{"formula": "amorphous Ga₂O₃", "case": "O atom (bonded to 3 Ga at 1.86 to 1.92 Å) (the lower in coupling of 2 such), defect-free, quenched sample 6", "xc": "LAK on r²SCAN geometries", "remark": "such values missed their lab check; a learned potential made the glass", "¹⁷O quadrupolar coupling constant C_Q [MHz]": 5.43}
{"formula": "amorphous InGaZnO_x (In/Ga/Zn molar ratio 3/2/1)", "case": "O atom (bonded to 1 In and 2 Ga; to 1 In, 1 Ga and 1 Zn without the defect; 3.60 Å from the defect) at an O vacancy with one H 3.5 Å away (charge -1; as H on metal; the missing O was bonded to 1 Ga and 3 Zn; the metals nearest to the vacant site are Zn at 1.5 Å, Ga at 1.7 Å, Zn at 2.0 Å, In at 3.3 Å and Ga at 3.5 Å)", "xc": "r2SCAN", "remark": "such values missed their lab check; a learned potential made the glass; metals trap two of the electrons, and in HSE06 such forms are almost never as stable as charge +1", "¹⁷O quadrupolar coupling constant C_Q [MHz]": 4.72, "η_Q": 0.32}
{"formula": "amorphous InGaZnO_x (In/Ga/Zn molar ratio 3/1/2)", "case": "O atom (bonded to 4 In; 2.96 Å from the defect) at an O vacancy with one H 3.3 Å away (charge -1; as H on metal; the missing O was bonded to 3 In and 1 Zn; the metals nearest to the vacant site are In at 1.7 Å, In at 2.1 Å, In at 2.5 Å, In at 2.7 Å and Zn at 3.7 Å)", "xc": "HSE06 on r²SCAN geometries", "remark": "such values missed their lab check; a learned potential made the glass; it may ionize in a larger cell; metals trap two of the electrons, and in HSE06 such forms are almost never as stable as charge +1", "¹⁷O quadrupolar coupling constant C_Q [MHz]": 2.81}
{"formula": "amorphous oxide of Ga and Zn in the atomic ratio 2:1", "case": "O atom (neighbours Ga at 1.85 Å (which has 4 O), Ga at 1.93 Å (3 O), Zn at 2.08 Å (4 O); 3.7 Å from the defect) at an O vacancy holding one H (charge -1; as H on metal; the missing O was bonded to 2 Ga and 1 Zn; nearest metals Ga at 1.8 Å, Ga at 1.9 Å, Ga at 3.1 Å, Ga at 3.1 Å and Zn at 3.3 Å)", "xc": "r2SCAN", "remark": "such values missed their lab check; a learned potential made the glass; metals trap two of the electrons; the sign means little, as η is near 1", "¹⁷O quadrupolar coupling constant C_Q [MHz]": 5.68, "η_Q": 0.97}
{"formula": "amorphous In-Zn oxide (In:Zn = 1:3)", "case": "O atom (bonded to 2 In and 2 Zn; 3.48 Å from the defect) at an O vacancy (charge +2; the missing O was bonded to 1 In and 2 Zn; nearest metals Zn at 2.2 Å, In at 2.2 Å, Zn at 2.2 Å, Zn at 2.5 Å and Zn at 2.8 Å)", "xc": "HSE06 on r²SCAN geometries", "remark": "such values missed their lab check; a learned potential made the glass", "¹⁷O quadrupolar coupling constant C_Q [MHz]": 1.84}
{"formula": "amorphous InGaZnO_x (In/Ga/Zn molar ratio 1/2/1)", "case": "O atom (bonded to 3 In at 2.07 to 2.12 Å), defect-free, quenched sample 6", "xc": "r²SCAN with semicore states", "remark": "such values missed their lab check; a learned potential made the glass", "¹⁷O quadrupolar coupling constant C_Q [MHz]": 4.87}
{"formula": "amorphous oxide of Ga and Zn in the atomic ratio 1:2", "case": "O atom (bonded to 1 Ga and 3 Zn at 1.87 to 2.45 Å), defect-free, quenched sample 5", "xc": "r²SCAN with semicore states", "remark": "such values missed their lab check; a learned potential made the glass", "¹⁷O quadrupolar coupling constant C_Q [MHz]": 2.96}
{"formula": "amorphous oxide of In and Zn in the atomic ratio 1:5", "case": "O atom (bonded to 1 In and 3 Zn; 3.82 Å from the defect) at interstitial H (charge -1; as a hydroxyl; nearest metals Zn at 2.4 Å, Zn at 2.4 Å, In at 2.6 Å, Zn at 2.7 Å and In at 2.9 Å)", "xc": "HSE06 on r²SCAN geometries", "remark": "such values missed their lab check; a learned potential made the glass; it may ionize in a larger cell; metals trap two of the electrons, and in HSE06 such forms are almost never as stable as charge +1", "¹⁷O quadrupolar coupling constant C_Q [MHz]": -2.22}
{"formula": "amorphous In-Ga-Zn oxide (In:Ga:Zn = 4:2:3)", "case": "O atom (bonded to 2 In and 1 Zn; 3.75 Å from the defect) at an O vacancy with one H 3.4 Å away (charge -1; as H on metal; the missing O was bonded to 1 In, 1 Ga and 2 Zn; the metals nearest to the vacant site are In at 1.4 Å, In at 2.1 Å, In at 2.1 Å, Zn at 3.0 Å and Ga at 3.4 Å)", "xc": "LAK on r²SCAN geometries", "remark": "such values missed their lab check; a learned potential made the glass; metals trap two of the electrons, and in HSE06 such forms are almost never as stable as charge +1", "¹⁷O quadrupolar coupling constant C_Q [MHz]": 4.90}
{"formula": "amorphous oxide of In and Ga in the atomic ratio 1:5", "case": "O atom (bonded to 3 Ga; 3.96 Å from the defect) at an O vacancy (charge 0; the missing O was bonded to 1 In and 2 Ga; nearest metals Ga at 1.3 Å, Ga at 1.4 Å, In at 2.6 Å, Ga at 3.3 Å and In at 3.7 Å)", "xc": "HSE06 on r²SCAN geometries", "remark": "such values missed their lab check; a learned potential made the glass", "¹⁷O quadrupolar coupling constant C_Q [MHz]": 5.79}
{"formula": "amorphous oxide of In and Ga in the atomic ratio 2:1", "case": "O atom (bonded to 1 In and 2 Ga; 2.76 Å from the defect) at an O vacancy (charge +2; the missing O was bonded to 2 In and 1 Ga; nearest metals Ga at 2.0 Å, In at 2.3 Å, In at 2.5 Å, Ga at 2.7 Å and In at 3.0 Å)", "xc": "HSE06 on r²SCAN geometries", "remark": "such values missed their lab check; a learned potential made the glass", "¹⁷O quadrupolar coupling constant C_Q [MHz]": -4.14}
{"formula": "amorphous In-Ga-Zn oxide (In:Ga:Zn = 4:1:1)", "case": "O atom (bonded to 1 In, 1 Ga and 1 Zn; 3.29 Å from the defect) at an O vacancy with one H 3.6 Å away (charge -1; as H on metal; the missing O was bonded to 2 In, 1 Ga and 1 Zn; the metals nearest to the vacant site are Zn at 1.8 Å, In at 1.8 Å, Zn at 2.5 Å, In at 2.7 Å and In at 3.5 Å)", "xc": "r2SCAN", "remark": "such values missed their lab check; a learned potential made the glass; it may ionize in a larger cell; metals trap two of the electrons, and in HSE06 such forms are almost never as stable as charge +1", "¹⁷O quadrupolar coupling constant C_Q [MHz]": 5.86, "η_Q": 0.51}
{"formula": "amorphous oxide of Ga and Zn in the atomic ratio 5:1", "case": "O atom (bonded to 3 Ga; 3.73 Å from the defect) at an O vacancy holding two H (charge +2; as one H on metal and a hydroxyl; the missing O was bonded to 3 Ga; nearest metals Ga at 1.6 Å, Ga at 2.6 Å, Ga at 3.0 Å, Ga at 3.3 Å and Ga at 3.3 Å)", "xc": "HSE06 on r²SCAN geometries", "remark": "such values missed their lab check; a learned potential made the glass", "¹⁷O quadrupolar coupling constant C_Q [MHz]": 7.06}
{"formula": "amorphous oxide of In and Ga in the atomic ratio 1:2", "case": "O atom (bonded to 3 Ga; 2.79 Å from the defect) at an O vacancy (charge 0; the missing O was bonded to 3 Ga; nearest metals Ga at 1.6 Å, Ga at 1.7 Å, Ga at 2.3 Å, Ga at 2.9 Å and Ga at 3.1 Å)", "xc": "HSE06 on r²SCAN geometries", "remark": "such values missed their lab check; a learned potential made the glass", "¹⁷O quadrupolar coupling constant C_Q [MHz]": 5.71}
{"formula": "amorphous InGaZnO_x (In/Ga/Zn molar ratio 2/1/3)", "case": "O atom (bonded to 3 In and 1 Ga; 3.58 Å from the defect) at interstitial H (charge +1; as a hydroxyl; nearest metals Ga at 2.2 Å, Zn at 2.4 Å, Zn at 2.6 Å, Ga at 2.9 Å and In at 2.9 Å)", "xc": "HSE06 on r²SCAN geometries", "remark": "such values missed their lab check; a learned potential made the glass", "¹⁷O quadrupolar coupling constant C_Q [MHz]": 2.31}
{"formula": "amorphous InGaZnO_x (In/Ga/Zn molar ratio 2/1/1)", "case": "O atom (bonded to 3 In and 1 Ga; 3.07 Å from the defect) at an O vacancy holding one H (charge +1; as H on metal; the missing O was bonded to 3 In; nearest metals In at 1.9 Å, In at 2.1 Å, In at 2.3 Å, In at 3.1 Å and Ga at 3.3 Å)", "xc": "LAK on r²SCAN geometries", "remark": "such values missed their lab check; a learned potential made the glass", "¹⁷O quadrupolar coupling constant C_Q [MHz]": 1.54}
{"formula": "amorphous Ga-Zn oxide (Ga:Zn = 1:5)", "case": "O atom (bonded to 1 Ga and 3 Zn; 2.71 Å from the defect) at an O vacancy holding one H (charge +1; as H on metal; the missing O was bonded to 4 Zn; nearest metals Zn at 1.9 Å, Zn at 2.0 Å, Zn at 2.0 Å, Zn at 2.4 Å and Zn at 3.1 Å)", "xc": "r2SCAN", "remark": "such values missed their lab check; a learned potential made the glass", "¹⁷O quadrupolar coupling constant C_Q [MHz]": 2.36, "η_Q": 0.52}
{"formula": "amorphous oxide of Ga and Zn in the atomic ratio 1:1", "case": "O atom (bonded to 1 Ga and 2 Zn; 3.49 Å from the defect) at an O vacancy (charge 0; the missing O was bonded to 4 Zn; nearest metals Zn at 1.8 Å, Zn at 1.8 Å, Zn at 1.9 Å, Zn at 3.0 Å and Ga at 3.3 Å)", "xc": "r2SCAN", "remark": "such values missed their lab check; a learned potential made the glass", "¹⁷O quadrupolar coupling constant C_Q [MHz]": 3.99, "η_Q": 0.49}
{"formula": "amorphous InGaZnO₄", "case": "O atom (bonded to 1 In, 1 Ga and 1 Zn; 3.31 Å from the defect) at an O vacancy holding one H (charge -1; as H on metal; the missing O was bonded to 1 In, 1 Ga and 1 Zn; nearest metals Zn at 1.7 Å, In at 1.9 Å, Ga at 2.3 Å, Ga at 2.6 Å and Ga at 3.1 Å)", "xc": "HSE06 on r²SCAN geometries", "remark": "such values missed their lab check; a learned potential made the glass; it may ionize in a larger cell; metals trap two of the electrons, and in HSE06 such forms are almost never as stable as charge +1", "¹⁷O quadrupolar coupling constant C_Q [MHz]": 4.78}
{"formula": "amorphous InGaZnO_x (In/Ga/Zn molar ratio 1/1/2)", "case": "O atom (bonded to 1 Ga and 3 Zn at 1.88 to 2.08 Å), defect-free, quenched sample 7", "xc": "r²SCAN with semicore states", "remark": "such values missed their lab check; a learned potential made the glass", "¹⁷O quadrupolar coupling constant C_Q [MHz]": -2.97}
{"formula": "amorphous In-Ga oxide (In:Ga = 1:1)", "case": "O atom (bonded to 3 In and 1 Ga; 3.83 Å from the defect) at interstitial H (charge -1; as a hydroxyl; nearest metals Ga at 2.6 Å, In at 2.7 Å, In at 2.9 Å, In at 2.9 Å and Ga at 2.9 Å)", "xc": "LAK on r²SCAN geometries", "remark": "such values missed their lab check; a learned potential made the glass; metals trap two of the electrons, and in HSE06 such forms are almost never as stable as charge +1", "¹⁷O quadrupolar coupling constant C_Q [MHz]": -1.35}
{"formula": "amorphous In-Ga oxide (In:Ga = 3:1)", "case": "O atom (bonded to 3 In; 3.85 Å from the defect) at interstitial H (charge -1; as H on metal; nearest metals In at 1.8 Å, In at 2.1 Å, In at 2.3 Å, In at 2.8 Å and In at 3.5 Å)", "xc": "r2SCAN", "remark": "such values missed their lab check; a learned potential made the glass; usually not the lowest form at this charge", "¹⁷O quadrupolar coupling constant C_Q [MHz]": 5.01, "η_Q": 0.27}
{"formula": "amorphous In-Ga-Zn oxide (In:Ga:Zn = 2:1:2)", "case": "O atom (bonded to 3 In; 3.89 Å from the defect) at an O vacancy with one H 3.2 Å away (charge -1; as H on metal; the missing O was bonded to 1 In, 1 Ga and 2 Zn; the metals nearest to the vacant site are Ga at 1.5 Å, In at 1.9 Å, Zn at 2.2 Å, In at 3.0 Å and In at 3.6 Å)", "xc": "HSE06 on r²SCAN geometries", "remark": "such values missed their lab check; a learned potential made the glass; metals trap two of the electrons, and in HSE06 such forms are almost never as stable as charge +1", "¹⁷O quadrupolar coupling constant C_Q [MHz]": 5.10}
{"formula": "amorphous oxide of In and Zn in the atomic ratio 5:1", "case": "O atom (bonded to 4 In at 2.10 to 2.28 Å), defect-free, quenched sample 6", "xc": "r²SCAN with semicore states", "remark": "such values missed their lab check; a learned potential made the glass", "¹⁷O quadrupolar coupling constant C_Q [MHz]": 3.86}
{"formula": "amorphous InGaZnO_x (In/Ga/Zn molar ratio 3/1/1)", "case": "O atom (bonded to 2 In, 1 Ga and 1 Zn at 1.85 to 2.21 Å), defect-free, quenched sample 7", "xc": "r²SCAN with semicore states", "remark": "such values missed their lab check; a learned potential made the glass; the sign means little, as η is near 1", "¹⁷O quadrupolar coupling constant C_Q [MHz]": 1.97}
{"formula": "amorphous In-Zn oxide (In:Zn = 2:1)", "case": "O atom (bonded to 3 In and 1 Zn; 3.56 Å from the defect) at an O vacancy (charge +2; the missing O was bonded to 1 In and 3 Zn; nearest metals Zn at 1.9 Å, Zn at 2.3 Å, Zn at 2.4 Å, In at 2.5 Å and In at 3.3 Å)", "xc": "r2SCAN", "remark": "such values missed their lab check; a learned potential made the glass", "¹⁷O quadrupolar coupling constant C_Q [MHz]": -1.52, "η_Q": 0.68}
{"formula": "amorphous In-Ga-Zn oxide (In:Ga:Zn = 1:1:4)", "case": "O atom (bonded to 2 Ga and 1 Zn; 2.78 Å from the defect) at interstitial H (charge -1; as a hydroxyl; nearest metals Zn at 2.3 Å, Zn at 2.5 Å, Zn at 2.5 Å, Zn at 2.6 Å and Ga at 2.9 Å)", "xc": "LAK on r²SCAN geometries", "remark": "such values missed their lab check; a learned potential made the glass; it may ionize in a larger cell; metals trap two of the electrons, and in HSE06 such forms are almost never as stable as charge +1; includes a lasting rearrangement of the glass", "¹⁷O quadrupolar coupling constant C_Q [MHz]": 5.10}
{"formula": "amorphous In₂O₃", "case": "O atom (bonded to 3 In; 3.79 Å from the defect) at interstitial H (charge -1; as H on metal; nearest metals In at 1.8 Å, In at 2.0 Å, In at 2.9 Å, In at 3.1 Å and In at 3.1 Å)", "xc": "LAK on r²SCAN geometries", "remark": "such values missed their lab check; a learned potential made the glass; usually not the lowest form at this charge; includes a lasting rearrangement of the glass", "¹⁷O quadrupolar coupling constant C_Q [MHz]": -3.20}
{"formula": "amorphous In-Ga-Zn oxide (In:Ga:Zn = 5:1:3)", "case": "O atom (bonded to 2 In and 2 Zn; 2.88 Å from the defect) at an O vacancy with one H 3.8 Å away (charge -1; as H on metal; the missing O was bonded to 1 Ga and 2 Zn; the metals nearest to the vacant site are In at 1.6 Å, In at 1.8 Å, Zn at 1.9 Å, Zn at 3.5 Å and In at 3.6 Å)", "xc": "HSE06 on r²SCAN geometries", "remark": "such values missed their lab check; a learned potential made the glass; it may ionize in a larger cell; metals trap two of the electrons, and in HSE06 such forms are almost never as stable as charge +1", "¹⁷O quadrupolar coupling constant C_Q [MHz]": 1.97}